r²SCAN predicts that a tetragonal Re5Ta2GeB2(310) slab (space group P4/mbm, no. 127) has a surface energy of 2.90 J/m². r²SCAN gives a rhombohedral Pd3IrY3(4-3-11) slab (space group R-3, no. 148) a surface energy of 1.29 J/m². r²SCAN gives a hexagonal InIrRuHf(10-11) slab (space group P6_3mc, no. 186) a surface energy of 1.70 J/m². r2SCAN+rVV10 gives the (21-31) surface of KBa7Sb3Te3 (space group R3) (remark: may be polar) a surface energy of 0.65 J/m². r2SCAN+rVV10 predicts that a tetragonal Y3Ge5Br(001) slab (space group I-4m2, no. 119) has a surface energy of 0.23 J/m². r2SCAN+rVV10 gives a rhombohedral La2Sr2O5(10-17) slab (space group R-3m, no. 166) (remark: perhaps lowered by a distortion) a surface energy of 1.25 J/m². r²SCAN predicts that a trigonal Ta4Zn2LaBa5O18(0001) slab (space group P3, no. 143) has a surface energy of 0.55 J/m². r²SCAN predicts that a triclinic Th3La5Ge6(01-1) slab (space group P1, no. 1) has a surface energy of 1.07 J/m². rVV10 gives a trigonal WTaSe4(0001) slab (space group P-3m1, no. 164) a surface energy of 0.23 J/m². r2SCAN+rVV10 predicts that a hexagonal BiCsTe2(20-23) slab (space group P6_3/mmc, no. 194) has a surface energy of 0.36 J/m². r2SCAN+rVV10 gives the (0001) surface of Sn2Nb2Se4Cl3 (space group R3) a surface energy of 0.09 J/m². r2SCAN+rVV10 predicts that a defect chalcopyrite In2CdTe4(110) slab has a surface energy of 0.50 J/m². r²SCAN predicts that the (100) surface of Ba2SrUO6 (space group Fm-3m) (remark: perhaps lowered by a distortion) has a surface energy of 0.77 J/m². r²SCAN gives a trigonal Cu2Mg2Sr2BaAs2P2(11-22) slab (space group P-3, no. 147) (remark: may be polar) a surface energy of 0.74 J/m². r²SCAN gives a cubic Zn15GeS16(310) slab (space group I-43m, no. 217) (remark: perhaps lowered by a distortion) a surface energy of 0.87 J/m². r²SCAN gives an orthorhombic InZr3N(001) slab (space group Cmcm, no. 63) a surface energy of 1.80 J/m².